{"formula": "tetragonal Zn4Te2SeS", "sg": "P-42m", "xc": "PBEsol", "formation energy per atom [eV atom⁻¹]": -0.53}
{"formula": "A-type Y2O3(0001) surface", "case": "17.3 Å film", "xc": "HSE06@PBE", "calculated energy gap [eV]": 5.94, "expt.": "bulk Y2O3 (Ia-3): band gap = 5.6 eV (approximate value)"}